Simulation summary

Task: estimate the PET-OMAD-S (machine-learned potential) result for the L21 HfPd<sub>2</sub>Al (110) surface (9.0 Å film).
Answer: γ<sub>surf</sub> 1.50 J m-2

Q: What does DFT (PBEsol) give for the trigonal Li<sub>2</sub>SrSe<sub>2</sub> (11-20) surface (space group P-3m1) (10.7 Å film)?
A: The γ<sub>surf</sub> is 0.60 J m-2.

Task: estimate the r2SCAN meta-GGA result for the hexagonal Ti<sub>2</sub>Mn<sub>3</sub>Si (10-10) surface (space group P6<sub>3</sub>/mmc) (4.1 Å film) (remark: doubtful).
Answer: γ<sub>surf</sub> 2.15 J m-2

Q: What does PET-OMAD-S (machine-learned potential) give for the hexagonal CaLaPt<sub>4</sub>In<sub>2</sub> (11-20) surface (space group P-6m2) (9.2 Å film)?
A: The γ<sub>surf</sub> is 1.03 J m-2.

Task: estimate the SevenNet-l3i5 (machine-learned potential) result for the (100) surface of YNiZn3 (space group P21/m) (12.1 Å film).
Answer: γ<sub>surf</sub> 0.63 J m-2

Task: estimate the DFT (PBEsol) result for the tetragonal CaPdBN (100) surface (space group P4/nmm) (13.1 Å film).
Answer: γ<sub>surf</sub> 1.40 J m-2

Q: What does PET-OMat-S (machine-learned potential) give for the orthorhombic TiTaNi<sub>2</sub>Si<sub>2</sub> (010) surface (space group Amm2) (7.9 Å film)?
A: The γ<sub>surf</sub> is 2.01 J m-2.

Q: What does DFT (PBEsol) give for the orthorhombic K<sub>2</sub>VCl<sub>3</sub>F (010) surface (space group Immm) (12.2 Å film) (remark: not the ground state)?
A: The γ<sub>surf</sub> is 0.29 J m-2.